formula	space group	system	method	E$_{surf}$ [J/m²]
CuSiP	R3m, #160	(11-26) surface plane	r2SCAN	0.7
TaSe$_{5}$	Cmcm, #63	(041) surface plane	r2SCAN+rVV10	0.2